Simulation summary

Calculations on Cl solute at the (21-31) twin boundary in hexagonal close-packed Ru (solute swapped for a Ru atom 0.3 Å from the plane of the boundary, one per 0.93 nm² of boundary area) with r2SCAN (remark: this method missed its lab check) yield a dopant or impurity segregation energy, bulk Ru substitutional site as zero (negative if trapped) of -2.02 eV.